[HSE06 ΔSCF on r2SCAN+rVV10 geometries] hydroxylated w-ZnO(0001) with a bridging OH coverage of 5.6 nm⁻², surface Zn atom (bonded to 3 O, and to N of the adsorbate; 1.1 Å below the adsorbate-free surface's top heavy atom; one of 2 alike) beside the adsorbed product of the step O-H* + ZrCp(NMe2)3 → O-Zr(C5H5)(NMe2)2* + HNMe2, coverage = 0.92/nm2 (remark: its lab check passed, but had no case like this; the slab has an unscreened polarization field; the slab's own field lowers the top's lines by roughly 0.2 eV against the substrate's; its calibration, in a metal, may not carry over; the product may have lower forms): Zn 2p3/2 BE (vs. E_vac of the adsorbate-free surface, one-point calibration to experiment) = 1024.13 eV